{"formula": "amorphous oxide of In and Zn in the atomic ratio 1:2", "case": "Zn atom (with a share of the trapped electrons; neighbours O at 1.95, 1.96 and 2.01 Å; nearest metal In at 2.65 Å; 2.09 Å from the defect) at an O vacancy (charge 0; the missing O was bonded to 2 In and 2 Zn; nearest metals In at 1.7 Å, Zn at 2.1 Å, Zn at 2.4 Å, In at 2.6 Å and Zn at 3.2 Å)", "xc": "r2SCAN", "remark": "such values missed their lab check; a learned potential made the glass; it may ionize in a larger cell", "zinc-67 quadrupolar coupling C_Q [MHz]": -13.9, "EFG asymmetry parameter η": 0.25}